Q: What does DFT-PBEsol give for VGaF3 (space group No. 221) ((001) biaxial strain, ε = +1%)?
A: The largest on-site spin moment is 2.237 μ_B, the energy relative to the unstrained structure is 1.544 meV/atom and the mean in-plane stress (negative in compression) is 1.806 GPa.

Task: estimate the DFT-PBEsol result for ScHfTi2N4 (space group No. 10).
Answer: calculated Eg 0.00 eV

Task: estimate the DFT-r2SCAN result for Bi3NbO7 (space group No. 20) ((010) biaxial strain, ε = +1.6%).
Answer: average electron effective mass 0.65 m₀

Task: estimate the DFT-r2SCAN result for Hf6PdGa2 (space group No. 189).
Answer: D(E) averaged from about 0.2 eV below to about 0.2 eV above EF 0.802 states/eV per atom

Task: estimate the DFT-PBEsol result for Zr2TaMn3 (space group No. 123) (-0.8% [001] uniaxial strain) (remark: doubtful).
Answer: spin polarization ratio near the Fermi energy -26.34 %

Task: estimate the DFT-r2SCAN result for NiAs-type barium monoxide (space group No. 194) (remark: doubtful: two programs disagree under PBEsol).
Answer: extinction coefficient k at 193 nm 0.919

Task: estimate the DFT-r2SCAN result for MoRh (space group No. 123) ((001) biaxial strain, ε = -0.8%).
Answer: out-of-plane strain ε⊥ for the (001) orientation 0.677 %

Task: estimate the DFT (LDA) result for SnMoSe4 (space group No. 8) (under 4 GPa pressure).
Answer: calculated Eg 0.00 eV

Q: What does DFT-r2SCAN give for Zr4FeCu3 (space group No. 123)?
A: The E_f is -0.11 eV atom⁻¹.

Q: What does MACE-MPA-0 (machine-learned potential) give for cubic antiperovskite Sr3SiO?
A: The Hill shear modulus is 35.58 GPa, the Hill-averaged Young's modulus is 84.51 GPa, the stiffness matrix element C11 is 90.25 GPa, the stiffness matrix element C12 is 22.48 GPa, the stiffness matrix element C44 is 36.76 GPa and the Poisson's ratio from the Hill-averaged bulk and shear moduli is 0.188.

Q: What does WC give for Ba2ScNbO6 (space group No. 38) ((010) biaxial strain, ε = -4.5%)?
A: The average electron effective mass is 0.82 m₀.

Q: What does DFT-HSE06 give for Mg3Hg5S8 (space group No. 160) (under 1 GPa pressure)?
A: The V/N is 24.3 Å^3/atom.

Task: estimate the DFT-HSE06 result for Ti2Ni4InGa (space group P4/mmm) (remark: doubtful: it relaxed to a cell whose proportions differ from the given one's by over 8%).
Answer: E_f -0.31 eV atom⁻¹

Q: What does HISS give for Sr4Cu6AlGa (space group Fmm2) (on the lattice of Sr4Au6AlGa)?
A: The D(E) averaged from about 0.4 eV below to about 0.4 eV above EF is 0.484 states/eV per atom.

Q: What does DFT-PBEsol give for Na2LiRhH6 (space group P-3m1)?
A: The mass per unit volume is 2.362 g/cm3, the average nearest-neighbor distance is 1.840 Å, the a is 5.158 Å and the mean bond length between the Rh site and its 6 nearest neighbours is 1.661 Å.

Task: estimate the PBEsol+D3(BJ) result for C2N2Se3 (space group No. 62) (under 3 GPa pressure).
Answer: calculated minimum direct band gap 1.704 eV

Task: estimate the PET-OMat-S (machine-learned potential) result for Zr5Al2C2N (space group R-3m).
Answer: E_f -0.93 eV atom⁻¹

Task: estimate the DFT-PBEsol result for InB6N4Sb3 (space group No. 44).
Answer: V/N 11.8 Å^3/atom

Task: estimate the CHGNet 0.3.0 (machine-learned potential) result for SrSc2FeO6 (space group No. 148).
Answer: lowest optical-branch frequency at the BZ center (negative for an imaginary mode) 63.77 cm⁻¹

Task: estimate the PET-OMat-S (machine-learned potential) result for InTaNi2 (space group No. 123).
Answer: stiffness matrix element C44 40.77 GPa, Poisson's ratio from the Hill-averaged bulk and shear moduli 0.339, longitudinal sound speed in the polycrystalline material 4.348 km/s, transverse acoustic velocity vT in polycrystalline form 2.147 km/s and Debye temperature from elastic wave velocities 288.3 K

Q: What does DFT-PBEsol give for MnZn3Pt12 (space group No. 229)?
A: The E_f is -0.33 eV atom⁻¹.

Q: What does DFT-r2SCAN give for Ba3Mg2Cu2As4 (space group P-3m1)?
A: The strong-absorption edge at α = 10 × 10⁴ cm⁻¹ is 1.754 eV, the R at 589 nm is 39.66 %, the index of refraction at 589 nm is 3.863, the extinction coefficient k at 589 nm is 1.400, the index of refraction at 193 nm is 1.279 and the extinction coefficient k at 193 nm is 2.031.

Measurements on LiFeO2 (tetragonal, I41/amd) find an ordered moment of 4.5 μB (for Fe, 77 K).
Task: estimate the DFT-HSE06 result for lithium iron dioxide (LiFeO2) (space group No. 141) (spin spiral with a rotation angle of 90°).
Answer: largest on-site spin moment 4.225 μ_B

Task: estimate the HSE06+D3(BJ) result for C34H24O2 (space group C2/c).
Answer: calculated Eg 1.74 eV